Simulation summary

L12-ordered CoPd3 was studied in r²SCAN, where its ρ equals 11.03 g cm⁻³ and its cohesive energy equals 4.25 eV per atom. VNiSb in #139 was studied in r²SCAN, where its mean atomic volume equals 15.6 Å³ per atom. Within r²SCAN, Li5Cd4Al2VS12 in P2 is found to have a mean atomic volume of 21.9 Å³ per atom. LiTi2Co2Rh4InSn2 in #139 was studied in GGA-PBEsol, where its maximum local moment m_max equals 0.95 μB, its J_s equals 0.13 T, its magnitude of the spin polarisation of the Fermi-level density of states equals 20 % and its lowest energy among non-FM spin configurations, referenced to FM equals 24 meV per magnetic atom. LiFe3Ni3P4 in #187 was studied in r²SCAN, where its bulk elastic modulus equals 139 GPa. SiBCP in #160 (temperature: 300) was studied in r²SCAN, where its phonon thermal conductivity κ_ph in the direction where it is highest, from the Boltzmann equation with r2SCAN at 300 K equals 374.51 W/(m·K), its isotopically pure average lattice thermal conductivity at 300 K (r2SCAN, BTE) equals 386.93 W/(m·K), its 4-phonon to total scattering rate ratio for heat-carrying modes (phonon BTE, r2SCAN, 300 K) equals 2.0 %, its phonon mean-free-path at a normalised accumulated thermal conductivity of 0.5 at 300 K (Peierls–Boltzmann equation, r²SCAN) equals 323.3 nm, its lattice thermal conductivity along the a axis at 300 K from the Boltzmann transport equation with r2SCAN equals 374.51 W/(m·K) and its κ_ph(300 K) parallel to b from the Peierls–Boltzmann equation at the r²SCAN level equals 374.51 W/(m·K). Within r2SCAN+rVV10, iridium(IV) oxide in #164 is found to have an E_f of -0.67 eV per atom. In the lab, IrO2 (P42/mnm) shows a formation enthalpy of -58 kcal/mol (298 K). Within r2SCAN+rVV10, K2SnS3 in Pnma is found to have an E_f of -1.07 eV per atom. Within r2SCAN+rVV10, TiSiOF6 in #161 is found to have a calculated min. direct gap of 4.36 eV. Within r²SCAN, CeThO4 in R-3m is found to have an E_f of -3.95 eV per atom. Within r²SCAN, strontium dibromide in #136 is found to have a calculated E_g of 5.11 eV. Ni3Pd6Sb in #12 was studied in r²SCAN (remark: the magnetic order is undecided), where its net spin moment equals 0.00 μB per atom. B2N2Se in P21 was studied in r²SCAN, where its ρ equals 3.05 g cm⁻³, its ΔE vs. competing phases equals 5 meV per atom and its cohesive energy equals 6.00 eV per atom. Mo2NiPt3 in #51 was studied in r²SCAN, where its E_f equals -0.31 eV per atom. Within r²SCAN, Mo3BN5 in P1 is found to have an E_f of -0.68 eV per atom. Ti3Ag2Ge3 in #123 was studied in r²SCAN, where its net spin moment equals 0.00 μB per atom.